DFT results

## Al2SeS in Pmn21
GW (G0W0@PBE) results
computed E_g^dir: 2.672 eV